Calculated properties

* wurtzite InN (P63mc, hexagonal), point defect C_i: DD-RSH-CAM distance from the C atom to its nearest neighbour, N (charge +4) 1.22 Å
* a parallel bilayer of MoSe2 in AbA BcB stacking, under a vertical pressure of 1 GPa, sites lettered from the bottom, anions in capitals: r2SCAN+rVV10 (remark: not checked against measurements) interlayer spacing between the facing atomic planes 3.127 Å, electrostatic potential step (vacuum above minus below) -62.3 mV, interlayer shear mode of rigid layers 19.4 cm-1, interlayer breathing mode of rigid layers 34.2 cm-1, splitting of the top two valence bands at K 68 meV, mean electrostatic potential at the upper layer's atoms minus the lower's -59.7 mV
* CH2CCH2(ads) → CH2CCH(ads) + H(ads) on Al-terminated θ-phase CuAl2(001): harmonic transition-state theory on rev-vdW-DF2 (remark: this method missed its lab check on barriers; the surface itself rearranges) log10 of the forward rate constant in s⁻¹ (200 °C) 0.4, log10 of the forward rate constant in s⁻¹ (300 °C) 2.6, log10 of the forward rate constant in s⁻¹ (400 °C) 4.2, log10 of the backward rate constant in s⁻¹ (300 °C, per site at unit coverages) 3.8, log10 of the reaction probability per collision from the gas (300 °C) 0.0
* hexagonal V2AlC (P63/mmc, hexagonal), hydrogen trapped by the carbon vacancy: RPBE on rescaled r2SCAN geometries (remark: not checked against measurements) log10 of the vacancies per host atom needed to trap half of the H (100 °C) -15.8, log10 of the vacancies per host atom needed to trap half of the H (400 °C) -8.8, log10 of the vacancies per host atom needed to trap half of the H (800 °C) -5.6
* amorphous mixed oxide of indium, gallium and zinc in the atomic proportions 2:1:3, O atom (bonded to 2 In, 1 Ga and 1 Zn; 2.99 Å from the defect) at an O vacancy holding one H (charge +1; as H on metal; the missing O was bonded to 1 In, 2 Ga and 1 Zn; nearest metals Ga at 1.8 Å, Zn at 2.0 Å, Ga at 2.3 Å, In at 2.6 Å and In at 3.3 Å): r2SCAN meta-GGA (remark: such values missed their lab check; a learned potential made the glass) quadrupole coupling C_Q of ¹⁷O 2.50 MHz, field-gradient asymmetry η 0.78
* H interstitial near the amorphous SiO2/amorphous InGaZnO4 interface, 4.0 Å from interface 2 in a-InGaZnO4, bonded to 1 O for q = +1 and to 1 Ga for q = -1: HISS (remark: one site in one model; its depth differs with its charge; the same calculation in HSE06 missed its lab check) effective correlation energy U (charge 0) -4.51 eV
* amorphous SiO2 with 4.1 OH per nm², reaction O-[C4H12NSi]* + HfI4 → O-HfI3* + [C4H12NSi]I at a full inhibitor layer of bis(dimethylamino)dimethylsilane (bound by SiMe2(NMe2)2 + H* → SiC4H12N* + C2H7N; 2.1 per nm²), 1.45 nm² cell: optB88-vdW//r2SCAN+rVV10 (remark: not checked against measurements; one patch of a glass that a learned potential made; the slab has a lower form) transition-state energy (relative to the separated reactants) 1.01 eV, activation barrier (from the adsorbed state) 1.59 eV, reaction energy (from the separated reactants to the adsorbed products) 0.59 eV, reaction energy (from the separated reactants to the separated products) 0.17 eV
* O vacancy occupied by a single H atom in amorphous In-Ga-Zn-O (In:Ga:Zn = 1:1:4), Fermi energy set to the CBM, with respect to ½O2 and ½H2: HISS (remark: a learned potential made the glass; not checked against measurements) standard deviation over sites of the formation energy (charge +1) 0.38 eV
* YAl3N4 (Cm), interstitial Co, an ordered alloy, in the growth that favours it most, with chemical potentials relative to the elements of 0 eV for Co: r2SCAN with HSE06 band edges (remark: a lower state may be missing; not checked against measurements) formation energy with Fermi level at valence band top (charge +2) -1.15 eV, formation energy with Fermi level at valence band top (charge +1) 0.22 eV, formation energy with Fermi level at valence band top (charge 0) 2.82 eV, formation energy with Fermi level at valence band top (charge -1) 6.07 eV, formation energy with Fermi level in mid gap 2.07 eV
* metal-insulator-metal stack (amorphous HfO2, TiN(001) electrodes), O atom (bonded to 4 Hf at 2.04 to 2.83 Å; 2.6 Å from the defect's centre; 4.5 Å into the amorphous HfO2 from the electrode's outer plane) at an O vacancy (4.3 Å into the amorphous HfO2 from the electrode's outer plane) in a stack: LAK ΔSCF on r2SCAN geometries (remark: atoms' shifts narrowly missed their lab check; one small model of the interface; the stack has a lower, rebuilt form) core-level O 1s binding-energy shift (relative to the same atom without the defect) 0.03 eV
* gas-phase dipolar dissociation e⁻ + Pt(CO)2(OH2) → Pt(CO)(OH2)⁻ + CO⁺ + e⁻: PBE0-D3(BJ)//ωB97X-D3(BJ) (remark: not checked against measurements) thermochemical threshold energy at 0 K 14.48 eV
* amorphous In-Ga-Zn oxide (In:Ga:Zn = 2:1:2), O atom (neighbours Ga at 1.95 Å (which has 4 O), Zn at 2.08 Å (4 O), In at 2.12 Å (6 O), In at 2.27 Å (6 O); 2.77 Å from the defect) at an O vacancy holding two H (charge 0; as two H on metals; the missing O was bonded to 2 In, 1 Ga and 1 Zn; nearest metals Zn at 1.9 Å, In at 2.2 Å, Ga at 2.3 Å, In at 2.6 Å and Zn at 3.1 Å): r2SCAN meta-GGA (remark: such values missed their lab check; a learned potential made the glass; includes a lasting rearrangement of the glass; the sign means little, as η is near 1) quadrupole coupling C_Q of ¹⁷O -2.93 MHz, field-gradient asymmetry η 0.92
* gas-phase reaction WBr5 → WBr4 + Br: CCSD(T)//PBE0-D3(BJ) (remark: not checked against measurements; spin-orbit coupling is treated only roughly) reaction enthalpy at 298 K 193.2 kJ/mol
* otherwise Cl-covered Si(001)-2×1, reaction GeH3CH3(g) → GeH2CH3* + H* (dissociative adsorption) at the two atoms of one dimer (bare Si and bare Si), 2.36 nm² cell: r2SCAN+rVV10 zero-point correction to the activation barrier (from the adsorbed state) -0.04 eV, zero-point correction to the transition-state energy (relative to the separated reactants) 0.00 eV, zero-point correction to the adsorption energy before reaction 0.04 eV, zero-point correction to the reaction energy (from the separated reactants to the product) 0.06 eV
* dissociative electron ionisation of an isolated CF3CHF molecule into CF3CF⁺, atomic hydrogen and 2 outgoing electrons, parent molecule: 1,2,2,2-tetrafluoroethyl radical: CCSD(T)//ωB97X-D3(BJ) (remark: not checked against measurements) thermochemical threshold energy at 0 K 14.53 eV
* one Zn atom replacing one Al atom 5.8 Å under the Al-terminated (100) face of RuAl: BEEF-vdW on rescaled rev-vdW-DF2 geometries (remark: the same calculation in rev-vdW-DF2 missed its lab check on pure metals) substitution energy (Zn taken from solid Zn, Al returned to solid Al) 1.73 eV
* the gas-phase ion-pair formation e⁻ + TaClBr3 → TaClBr2⁺ + Br⁻ + e⁻: ωB97M-V//ωB97X-D3(BJ) (remark: not checked against measurements) thermochemical threshold energy at 0 K 7.87 eV
* O_i defect in amorphous Ga-Zn oxide, cation ratio Ga:Zn = 1:2, site forming a peroxide in charge state 0, one O bonded to Ga (1.89 Å) and Zn (1.98 Å), the other to two Zn (1.96 and 1.98 Å): HISS (remark: a learned potential made the glass; not checked against measurements, and a related check on crystals missed; a single hole may be bound too weakly; one site in one model) transition level below conduction band (0/-1) 1.48 eV, transition level below conduction band (-1/-2) 1.85 eV, transition level above valence band (0/-1) 2.34 eV, transition level above valence band (-1/-2) 1.97 eV
* gaseous Mo(SiH3O)(OH)F2: r2SCAN-D4//ωB97X-D3(BJ) (remark: the singlet is spin-contaminated, so the true gap may be twice this) energy of the singlet relative to the triplet 39.6 kJ/mol
* monoclinic ScAl7N8 (Cm, monoclinic), point defect Mg_Al, ordered compound, not a random alloy, Wyckoff site 2a, 4 × N at d_avg = 1.91 Å, Δμi = 0 for every element i (relative to the pure element): HSE06 hybrid DFT (remark: not checked against measurements) formation energy with Fermi level in mid gap 1.69 eV, most stable charge with Fermi level in mid gap -1 e, formation energy with Fermi level at valence band top (charge 0) 3.59 eV, formation energy with Fermi level at valence band top (charge -1) 4.38 eV
* SiH4 on the Ni/Si-terminated (111) surface of NiSi: detailed balance with unit sticking on rev-vdW-DF2 (remark: this method missed its lab check on binding energies) log10 of the desorption rate constant in s⁻¹ (200 °C) 11.3, log10 of the desorption rate constant in s⁻¹ (300 °C) 11.6, log10 of the desorption rate constant in s⁻¹ (400 °C) 11.8
* a free-standing (100) film of 7 cation layers cut from body-centred tetragonal (P42/mnm) GaN, indexed on a 5.5 × 5.5 × 3.2 Å cell, bare: r2SCAN+rVV10 (remark: not checked against measurements) spacing between cation layers 1 and 2 (counted from the surface, mean of both faces) 2.617 Å, spacing between cation layers 2 and 3 (counted from the surface, mean of both faces) 2.707 Å, spacing between cation layers 3 and 4 (counted from the surface, mean of both faces) 2.724 Å
* wurtzite AlN with Er on 25% of the cation sites, stress-free, one quasi-random Al36Er12N48 cell, uniform polarization reversal through the layered hexagonal structure: r2SCAN+rVV10 mean travel of the anions relative to the cations 1.124 Å, effective charge of an anion over its travel -2.99 e
* fluorinated (001)-oriented m-HfO2 slab with 7.6 bridge-bonded F atoms per nm², F atom (bonded to Hf of the surface) of reacted HF (split into F (on Hf) and H (on O)), coverage = 0.95/nm2: PBEsol ΔSCF on r2SCAN+rVV10 geometries (remark: not checked against measurements; one of several forms of this termination; the surface is metastable, as it has a lower form; other products may be lower) core-level F 1s binding-energy shift (relative to F bonded to H in gaseous HF) -4.44 eV
* shorted capacitor of wurtzite Al0.67Sc0.33N (0001) on Pt(111) and under Al(111), 8 cation planes thick, ordered alloy with zigzag chains of the rarer cation, fcc Pt and fcc Al strained to fit the film, abrupt single-domain model, polarized toward the top interface: r2SCAN+rVV10 (remark: the same calculation in HSE06 missed its lab check) electron barrier (interface that the polarization points away from) 1.73 eV, electron barrier (interface that the polarization points toward) 1.02 eV, hole barrier (interface that the polarization points away from) 1.37 eV, hole barrier (interface that the polarization points toward) 2.09 eV
* AlHBr/W(110): optB88-vdW//rev-vdW-DF2 (remark: the same calculation in rev-vdW-DF2 missed its lab check; some starts fell apart, so it may be short-lived) formation energy (against Al(s) and HBr(g)) -3.14 eV
* decomposition of adsorbed Al(CH3)3 to adsorbed Al(CH3)2 and adsorbed CH3 on Mo(110) with 10.7 preadsorbed F atoms per nm², lateral cell area: 1.12 nm²: harmonic transition-state theory on optB88-vdW//rev-vdW-DF2 (remark: the same calculation in rev-vdW-DF2 missed its lab check on clean surfaces' barriers; the layer rearranges into a higher form than its reference, and a lower one may exist; the layer has a lower arrangement that the search missed; the saddle has no imaginary mode on a rigid slab; may be too fast, as any rise to the separated fragments isn't counted) log10 of the forward rate constant in s⁻¹ (200 °C) 10.0, log10 of the forward rate constant in s⁻¹ (300 °C) 10.4, log10 of the forward rate constant in s⁻¹ (400 °C) 10.7
* the aqueous cleavage of the Zn-O bond of Zn(OH)(H2O)2-OSn(OH)3 (a cluster model of an oxide of In, Ga, Zn or Sn, such as IGZO or ITO) by F⁻, 3 further explicit waters, etchant at 1 mol/L, a path on which the metal first binds the new group: PBE0-D3(BJ)/SMD//B3LYP-D4 (remark: this method missed its lab check; includes the metal's uptake of water; the metal may hold too few waters; forms with a further bridge, which can be much lower, were left out) Gibbs energy of the reactant complex relative to the separated reactants (25 °C) -64.1 kJ/mol, Gibbs energy of the first transition state relative to the separated reactants (Zn-F forms, 25 °C) -34.9 kJ/mol, Gibbs energy of the intermediate relative to the separated reactants (with the bond whole and a new group other than water on the metal, 25 °C) -83.1 kJ/mol, Gibbs energy of the second transition state relative to the separated reactants (Zn-O breaks, 25 °C) -48.1 kJ/mol, Gibbs energy of the product complex relative to the separated reactants (25 °C) -70.7 kJ/mol
* bare Ru(0001) surface, reaction RuCp2 → C10H9Ru* + H* (by C-H scission; RuCp2 = bis(cyclopentadienyl)ruthenium) at a full inhibitor layer of butylphosphonic acid (bound by BuPO3H2 → PC4H10O3* + ½ H2; 5.7 per nm²), less one molecule per cell,, slab cell with a surface area of 1.57 nm²: r2SCAN+rVV10 (remark: an unconfirmed saddle; the reference layer relaxed to a lower form) reacting C-H distance at the transition state 1.64 Å, reacting H-Ru distance at the transition state 3.40 Å, reacting C-Ru distance at the transition state 2.06 Å
* a Si dangling bond (backed by two Si and one O) near the interface of HfO2/SiO2 on Si(001), 0.5 Å into the Si from interface 4, the lower (001) face of Si against SiO2, total charge 0, reaction: Si-H + H′2 → Si-H′ + HH′: r2SCAN + harmonic transition-state theory (remark: one path at one site in one model; the reactants have a lower arrangement; only H's modes are counted; no tunnelling; the same calculation in HSE06 missed its lab check) kinetic isotope effect on the forward rate, hydrogen over deuterium (at 125 °C) 2.5, kinetic isotope effect on the forward rate, hydrogen over deuterium (at 400 °C) 2.2
* bare TiC(100), reaction MoO2Cl2 → MoO2Cl* + Cl*, 1.21 nm² cell, gas at 10 Pa: transition-state theory on optB88-vdW//r2SCAN+rVV10 (remark: r2SCAN+rVV10 missed its lab check on sticking probabilities; the saddle may be that of another motion) Arrhenius activation energy of the reaction from the adsorbed state (250 °C) 1.05 eV, log10 of the rate constant of the reaction from the adsorbed state in s⁻¹ (250 °C) 3.7, log10 of the reverse rate constant in s⁻¹ (250 °C) 10.9, log10 of the forward rate per site in s⁻¹, ignoring the reverse reaction (250 °C) 3.6
* the gas-phase reaction TaF4(OiPr) → TaHF4 + Me2CO: transition-state theory on CCSD(T)//ωB97M-V (remark: not checked against measurements; the saddle lies below the separated products) log10 of the high-pressure rate constant in s⁻¹ (200 °C) -6.9, log10 of the high-pressure rate constant in s⁻¹ (300 °C) -3.5, log10 of the high-pressure rate constant in s⁻¹ (400 °C) -1.1